DFT results

| crystal | symmetry | functional | remark | excess enthalpy over a mechanical mixture of P$\bar{1}$ AuSb$_{2}$F$_{12}$ and P$\bar{1}$ AuBi$_{2}$F$_{12}$ [meV atom⁻¹] |
|---|---|---|---|---|
| AuBiSbF12 | P1 | SevenNet-0 (machine-learned potential) | doubtful: it includes the strain energy of another functional's geometry | 16.55 |